First-principles data

* γ-InSe (R3m) with Zn on 2% of the In sites (3.4×10²⁰ cm⁻³), bulk layered crystal, periodic array of neutral dopants, site beside 3 Se and 1 In (in its layer's lower half, along z), at the undoped r2SCAN+rVV10 lattice, site symmetry 3m, no spin-orbit coupling: LAK on r2SCAN+rVV10 geometries (remark: not checked against measurements; another form is close in energy, and other methods may prefer it) Fermi level depth below the valence band maximum (undoped host, rigid-band approximation, same hole concentration) 0.237 eV, Fermi-level density of states N(E_F) for the same number of holes in rigid host bands 2.4e+21 per eV per cm³
* Ca-doped GaAs (F-43m, 6.25% of Ga sites substituted, 1.4×10²¹ cm⁻³), periodic array of neutral dopants, at the undoped r2SCAN lattice, no spin-orbit coupling: r²SCAN (remark: not checked against measurements) Fermi level depth below the valence band maximum (undoped host, rigid-band approximation, same hole concentration) 0.348 eV, Fermi-level density of states N(E_F) for the same number of holes in rigid host bands 6.4e+21 per eV per cm³
* Be-substituted AlP (F-43m, 1.56% Be occupancy on the Al site, 3.8×10²⁰ cm⁻³), periodic array of neutral dopants, at the undoped r2SCAN lattice, no spin-orbit coupling: LAK on r2SCAN geometries (remark: not checked against measurements) distance of E_F below the VB edge (undoped host, equal number of holes, jellium countercharge) 0.080 eV
* BP (F-43m) with C on 3.12% of the P sites (1.3×10²¹ cm⁻³), periodic array of neutral dopants, at the undoped r2SCAN lattice, no spin-orbit coupling: LAK on r2SCAN geometries (remark: not checked against measurements) distance of E_F below the VB edge (undoped host, equal number of holes, jellium countercharge) 0.359 eV
* Si-substituted GaSb (F-43m, 1.56% Si occupancy on the Sb site, 2.7×10²⁰ cm⁻³), periodic array of neutral dopants, at the undoped r2SCAN+rVV10 lattice, no spin-orbit coupling: TASK on r2SCAN geometries (remark: not checked against measurements) distance of E_F below the VB edge (undoped host, equal number of holes, jellium countercharge) 0.175 eV
* C-substituted GaSb (F-43m, 1.56% C occupancy on the Sb site, 2.7×10²⁰ cm⁻³), periodic array of neutral dopants, at the undoped r2SCAN+rVV10 lattice, no spin-orbit coupling: r²SCAN (remark: not checked against measurements) distance of E_F below the VB edge (undoped host, equal number of holes, jellium countercharge) 0.163 eV
* SiGe (F-43m) at a substitutional V doping level of 3.7×10²⁰ cm⁻³ (Si-site dopant fraction x = 1.56%), ordered alloy, periodic array of neutral dopants, at the undoped r2SCAN lattice, no spin-orbit coupling: r²SCAN (remark: not checked against measurements) distance of E_F below the VB edge (undoped host, equal number of holes, jellium countercharge) 0.190 eV
* GaAlAs2:Mg (P-4m2, [Mg] = 6.8×10²⁰ cm⁻³, 6.25% of Al sites), ordered alloy, periodic array of neutral dopants, at the undoped r2SCAN lattice, no spin-orbit coupling: LAK on r2SCAN geometries (remark: not checked against measurements) distance of E_F below the VB edge (undoped host, equal number of holes, jellium countercharge) 0.185 eV
* C-substituted BAs (F-43m, 1.56% C occupancy on the As site, 5.7×10²⁰ cm⁻³), periodic array of neutral dopants, at the undoped r2SCAN lattice, no spin-orbit coupling: LAK on r2SCAN geometries (remark: not checked against measurements) E_V − E_F 0.244 eV, E_C − E_F 1.952 eV
* Tl-substituted SiGe (F-43m, 1.56% Tl occupancy on the Si site, 3.7×10²⁰ cm⁻³), ordered alloy, periodic array of neutral dopants, at the undoped r2SCAN lattice, no spin-orbit coupling: LAK on r2SCAN geometries (remark: not checked against measurements) Fermi level depth below the valence band maximum (undoped host, rigid-band approximation, same hole concentration) 0.187 eV, Fermi-level density of states N(E_F) for the same number of holes in rigid host bands 3.1e+21 per eV per cm³
* Si-substituted BP (F-43m, 1.56% Si occupancy on the P site, 6.7×10²⁰ cm⁻³), periodic array of neutral dopants, at the undoped r2SCAN lattice, no spin-orbit coupling: TASK on r2SCAN geometries (remark: not checked against measurements) Fermi level depth below the valence band maximum (undoped host, rigid-band approximation, same hole concentration) 0.260 eV, Fermi-level density of states N(E_F) for the same number of holes in rigid host bands 4e+21 per eV per cm³
* InSb (F-43m) with Cd on 6.25% of the In sites (9.0×10²⁰ cm⁻³), periodic array of neutral dopants, at the undoped r2SCAN+rVV10 lattice, no spin-orbit coupling: HSE06 on r2SCAN geometries (remark: not checked against measurements) E_V − E_F 0.303 eV, E_C − E_F 0.625 eV
* 2H-WS2 (P63/mmc) with V on 3.12% of the W sites (5.7×10²⁰ cm⁻³), bulk layered crystal, periodic array of neutral dopants, at the undoped r2SCAN+rVV10 lattice, no spin-orbit coupling: LAK on r2SCAN+rVV10 geometries (remark: not checked against measurements) Fermi level depth below the valence band maximum (undoped host, rigid-band approximation, same hole concentration) 0.368 eV, Fermi-level density of states N(E_F) for the same number of holes in rigid host bands 2.6e+21 per eV per cm³
* Ge-doped AlSb (F-43m, 6.25% of Sb sites substituted, 1.1×10²¹ cm⁻³), periodic array of neutral dopants, at the undoped r2SCAN+rVV10 lattice, no spin-orbit coupling: r²SCAN (remark: not checked against measurements) distance of E_F below the VB edge (undoped host, equal number of holes, jellium countercharge) 0.271 eV
* As-substituted ZnSe (F-43m, 3.12% As occupancy on the Se site, 6.9×10²⁰ cm⁻³), periodic array of neutral dopants, at the undoped r2SCAN lattice, no spin-orbit coupling: TASK on r2SCAN geometries (remark: not checked against measurements) Fermi level depth below the valence band maximum (undoped host, rigid-band approximation, same hole concentration) 0.145 eV, Fermi-level density of states N(E_F) for the same number of holes in rigid host bands 7.2e+21 per eV per cm³
* Be-substituted InSb (F-43m, 6.25% Be occupancy on the In site, 9.0×10²⁰ cm⁻³), periodic array of neutral dopants, at the undoped r2SCAN+rVV10 lattice, no spin-orbit coupling: LAK on r2SCAN geometries (remark: not checked against measurements) distance of E_F below the VB edge (undoped host, equal number of holes, jellium countercharge) 0.303 eV
* N-substituted CdTe (F-43m, 3.12% N occupancy on the Te site, 4.5×10²⁰ cm⁻³), periodic array of neutral dopants, at the undoped r2SCAN+rVV10 lattice, no spin-orbit coupling: r²SCAN (remark: not checked against measurements) Fermi level depth below the valence band maximum (undoped host, rigid-band approximation, same hole concentration) 0.126 eV, Fermi-level density of states N(E_F) for the same number of holes in rigid host bands 5.4e+21 per eV per cm³
* γ-InSe in space group R3m with Cd on 6.25% of its In sites, N(Cd) = 1.1×10²¹ cm⁻³, bulk layered crystal, periodic array of neutral dopants, site beside 3 Se and 1 In (in its layer's lower half, along z), at the undoped r2SCAN+rVV10 lattice, site symmetry 3m, no spin-orbit coupling: r2SCAN on r2SCAN+rVV10 geometries (remark: not checked against measurements; another form is close in energy, and other methods may prefer it) distance of E_F below the VB edge (undoped host, equal number of holes, jellium countercharge) 0.462 eV
* γ-InSe in space group R3m with Zn on 6.25% of its In sites, N(Zn) = 1.1×10²¹ cm⁻³, bulk layered crystal, periodic array of neutral dopants, site beside 3 Se and 1 In (in its layer's lower half, along z), at the undoped r2SCAN+rVV10 lattice, site symmetry 3m, no spin-orbit coupling: LAK on r2SCAN+rVV10 geometries (remark: not checked against measurements; another form is close in energy, and other methods may prefer it) distance of E_F below the VB edge (undoped host, equal number of holes, jellium countercharge) 0.461 eV
* Si3Ge:In (P-4m2, [In] = 3.8×10²⁰ cm⁻³, 3.12% of Ge sites), ordered alloy, periodic array of neutral dopants, at the undoped r2SCAN lattice, no spin-orbit coupling: LAK on r2SCAN geometries (remark: not checked against measurements) distance of E_F below the VB edge (undoped host, equal number of holes, jellium countercharge) 0.182 eV
* Be-doped AlP (F-43m, 6.25% of Al sites substituted, 1.5×10²¹ cm⁻³), periodic array of neutral dopants, at the undoped r2SCAN lattice, no spin-orbit coupling: TASK on r2SCAN geometries (remark: not checked against measurements) Fermi level depth below the valence band maximum (undoped host, rigid-band approximation, same hole concentration) 0.213 eV, Fermi-level density of states N(E_F) for the same number of holes in rigid host bands 1.1e+22 per eV per cm³
* N-substituted ZnSe (F-43m, 3.12% N occupancy on the Se site, 6.9×10²⁰ cm⁻³), periodic array of neutral dopants, at the undoped r2SCAN lattice, no spin-orbit coupling: TASK on r2SCAN geometries (remark: not checked against measurements) distance of E_F below the VB edge (undoped host, equal number of holes, jellium countercharge) 0.145 eV
* InAlP2 (P-4m2) with Mg on 6.25% of the Al sites (6.8×10²⁰ cm⁻³), ordered alloy, periodic array of neutral dopants, at the undoped r2SCAN lattice, no spin-orbit coupling: HSE06 on r2SCAN geometries (remark: not checked against measurements) Fermi level depth below the valence band maximum (undoped host, rigid-band approximation, same hole concentration) 0.219 eV, Fermi-level density of states N(E_F) for the same number of holes in rigid host bands 6.5e+21 per eV per cm³
* Si-substituted InSb (F-43m, 6.25% Si occupancy on the Sb site, 9.0×10²⁰ cm⁻³), periodic array of neutral dopants, at the undoped r2SCAN+rVV10 lattice, no spin-orbit coupling: r²SCAN (remark: not checked against measurements) E_V − E_F 0.300 eV, E_C − E_F 0.409 eV
* Cd-substituted InSb (F-43m, 1.56% Cd occupancy on the In site, 2.3×10²⁰ cm⁻³), periodic array of neutral dopants, at the undoped r2SCAN+rVV10 lattice, no spin-orbit coupling: LAK on r2SCAN geometries (remark: not checked against measurements) distance of E_F below the VB edge (undoped host, equal number of holes, jellium countercharge) 0.126 eV
* InAlP2:Zn (P-4m2, [Zn] = 6.8×10²⁰ cm⁻³, 6.25% of In sites), ordered alloy, periodic array of neutral dopants, at the undoped r2SCAN lattice, no spin-orbit coupling: TASK on r2SCAN geometries (remark: not checked against measurements) distance of E_F below the VB edge (undoped host, equal number of holes, jellium countercharge) 0.218 eV
* InAlP2:Zn (P-4m2, [Zn] = 3.4×10²⁰ cm⁻³, 3.12% of In sites), ordered alloy, periodic array of neutral dopants, at the undoped r2SCAN lattice, no spin-orbit coupling: TASK on r2SCAN geometries (remark: not checked against measurements) distance of E_F below the VB edge (undoped host, equal number of holes, jellium countercharge) 0.155 eV
* ZnTe (F-43m) with As on 6.25% of the Te sites (1.1×10²¹ cm⁻³), periodic array of neutral dopants, at the undoped r2SCAN+rVV10 lattice, no spin-orbit coupling: LAK on r2SCAN geometries (remark: not checked against measurements) E_V − E_F 0.232 eV, E_C − E_F 2.266 eV
* N-substituted CdTe (F-43m, 1.56% N occupancy on the Te site, 2.3×10²⁰ cm⁻³), periodic array of neutral dopants, at the undoped r2SCAN+rVV10 lattice, no spin-orbit coupling: LAK on r2SCAN geometries (remark: not checked against measurements) Fermi level depth below the valence band maximum (undoped host, rigid-band approximation, same hole concentration) 0.080 eV, Fermi-level density of states N(E_F) for the same number of holes in rigid host bands 4.3e+21 per eV per cm³
* GaAlAs2 (P-4m2) with Zn on 3.12% of the Ga sites (3.4×10²⁰ cm⁻³), ordered alloy, periodic array of neutral dopants, at the undoped r2SCAN lattice, no spin-orbit coupling: r²SCAN (remark: not checked against measurements) E_V − E_F 0.118 eV, E_C − E_F 1.551 eV
* Si-substituted GaSb (F-43m, 3.12% Si occupancy on the Sb site, 5.5×10²⁰ cm⁻³), periodic array of neutral dopants, at the undoped r2SCAN+rVV10 lattice, no spin-orbit coupling: TASK on r2SCAN geometries (remark: not checked against measurements) distance of E_F below the VB edge (undoped host, equal number of holes, jellium countercharge) 0.272 eV
* GaSb (F-43m) with Si on 6.25% of the Sb sites (1.1×10²¹ cm⁻³), periodic array of neutral dopants, at the undoped r2SCAN+rVV10 lattice, no spin-orbit coupling: LAK on r2SCAN geometries (remark: not checked against measurements) Fermi level depth below the valence band maximum (undoped host, rigid-band approximation, same hole concentration) 0.388 eV, Fermi-level density of states N(E_F) for the same number of holes in rigid host bands 4.7e+21 per eV per cm³